First-principles data

r2SCAN meta-GGA run on AgCuPtSn [F-43m, no. 216] finished: density of states within about 0.2 eV of the Fermi level = 0.320 states/eV per atom, mean Fermi velocity = 10.36 10⁵ m/s
DFT (PBEsol) run on CdMgO6Sn2 [R3, no. 146], biaxially strained by +1% in the (0001) plane finished: hole mass (harmonic mean over directions) = 2.234 m_e, energy relative to the unstrained cell = 2.295 meV/atom, mean in-plane stress, positive in tension = 3.244 GPa
PET-MAD-S 1.6 (machine-learned potential) run on delta-MoN [P63mc], +2.25% uniaxial strain along [0001] finished: energy relative to the unstrained cell = 6.079 meV/atom, uniaxial stress, positive in tension = 8.969 GPa
rigid-ion Morse (force field) run on GeLi8O6 [P63cm, no. 185], +4.5% uniaxial deformation along [1-100] finished: energy relative to the unstrained cell = 5.620 meV/atom, uniaxial stress, positive in tension = 4.136 GPa
DFT (PBEsol) run on NbMoS3Se, sheet, +0.5% biaxial strain in its plane finished: mean distance to the nearest neighbour = 2.434 Å, height between the outermost atoms = 3.247 Å, shortest distance from Mo to its first shell of neighbours = 2.401 Å, longest distance from Mo to its first shell of neighbours = 2.542 Å
HSE06 hybrid DFT run on Al3O6Sc [P-3m1, no. 164], at p = 8 GPa finished: theoretical band gap = 6.05 eV
SevenNet-0+D3(BJ) (machine-learned potential) run on Mo2Se3Te [P3m1, no. 156], P3m1 configuration, 24% heteroatomic pairs finished: volume = 21.2 Å³/atom
DFT (PBE) run on DyCo4C4 [P42/n] finished: lattice constant a = 7.038 Å, lattice constant c = 3.568 Å